First-principles data

[r2SCAN+rVV10] adsorbed RuO₄ on amorphous SiO₂ at an OH coverage of 4.1 groups per nm², adsorbed as the whole molecule, 0.69 per square nanometre (remark: this method missed its lab check; one small patch, and a learned potential made the glass; the surface is metastable, as it has a lower form): E_ads (negative for stable adsorption) = -0.64 eV